formula	symmetry	system	method	remark	result
rhombohedral YBiO3	R3c, No. 161	-	r2SCAN+rVV10	-	volume per atom 15.5 Å3/atom
hexagonal Ta2Fe3Ge	P63/mmc, No. 194	-	r2SCAN meta-GGA	-	magnetic moment 0.00 μ_B/atom
tetragonal Sc4Bi2O	I4/mmm, No. 139	-	r2SCAN meta-GGA	-	magnetic moment 0.00 μ_B/atom
orthorhombic IrSbS	Pca21, No. 29	-	r2SCAN+rVV10	-	incompressibility 160 GPa
tetragonal Ti2Cu	I4/mmm, No. 139	-	r2SCAN meta-GGA	-	volume per atom 15.2 Å3/atom
triclinic (NH4)2C4O6N8·2H2O	P-1, No. 2	-	r2SCAN+rVV10	-	formation enthalpy -0.38 eV per atom
half-Heusler MgCuSb (210) surface	-	-	r2SCAN+rVV10	-	surface energy 1.05 J m⁻²
trigonal LaRhTeO6 (10-13) surface	P-31c, No. 163	-	r2SCAN meta-GGA	may be polar	surface energy 1.34 J m⁻²
orthorhombic Ag2SiS3	Cmc21, No. 36	-	r2SCAN+rVV10	-	magnetic moment 0.00 μ_B/atom
BiSb2Se2	C2/m	-	r2SCAN+D4	-	shear elastic modulus 12 GPa; elastic modulus (E) 32 GPa
SrCaCuGe3	Fmmm	-	r2SCAN+rVV10	-	elongation of the Wulff shape 1.01; flatness of the equilibrium crystal shape 1.01; Wulff-shape surface energy Σγ_hkl A_hkl/ΣA_hkl 1.033 J m⁻²; formation energy E_f of 5 nm NPs -0.431 eV per atom; sphericity of the Wulff shape 0.94
orthorhombic CdZn2S3	Cmc21, No. 36	neutral Cd vacancy defect (Vac_Cd)	r2SCAN+rVV10	-	change in net magnetic moment per vacancy 0.00 Bohr magnetons
monoclinic Ge5Te6	C2/m, No. 12	-	r2SCAN+rVV10	-	shear elastic modulus 18 GPa; elastic modulus (E) 48 GPa
orthorhombic MgGa2Al	Pnma, No. 62	-	DFT (PBEsol)	-	magnetic moment 0.00 μ_B/atom
ScHf6N	C2/c	-	r2SCAN+rVV10	-	shear elastic modulus 73 GPa; elastic modulus (E) 182 GPa
FeB-type hafnium monosilicide (210) surface	Pnma, No. 62	-	r2SCAN meta-GGA	on (210), next to Hf and Si	H2 dissociated-state energy with the fragments next to each other (r2SCAN meta-GGA) 0.02 eV